Task: estimate the r2SCAN result for interstitial S diffusion in tantalum heminitride (P3̄1m, No. 162) (at rest S takes a site of N and pushes that atom out, at the highest saddle for diffusion within the (001) plane, S next to 6 Ta and 2 N, host Ta displaced off the lattice sites).
Answer: vibrational energy ħω of S in the fixed host (lower of two modes across the path) 23 meV and vibrational energy ħω of S in the fixed host (higher of two modes across the path) 79 meV

Q: What does r2SCAN give for S bound to the Ru vacancy in ruthenia (P4₂/mnm, No. 136) (S next to 3 O) (remark: run without spin, though r2SCAN would give the crystal moments)?
A: The vibrational energy ħω of S in the fixed host (lowest of three modes) is 57 meV, the vibrational energy ħω of S in the fixed host (middle of three modes) is 61 meV and the vibrational energy ħω of S in the fixed host (highest of three modes) is 66 meV.